Crystal  Case  Theory  Remark  Adsorption energy relative to that on the clean surface (positive = destabilized) [eV]
Ru(acac)3 on Ru(0001) precovered with 12.6 × 10¹⁴ Si atoms/cm²  1.59 nm² cell, acac: acetylacetonate  optB88-vdW//rev-vdW-DF2  the same calculation in rev-vdW-DF2 missed its lab check on clean surfaces; the surface itself rearranges; an adsorbed state may be short-lived; the layer has a lower arrangement that the search missed; the search may have missed a lower arrangement of the layer; it binds differently on the clean surface  1.95